Calculated properties

MnRhP (manganese rhodium phosphide) [Pnma], (010)-oriented surface, 5.4 Å thick film / PET-OMat-S (machine-learned potential) / surface energy γ 1.64 J/m²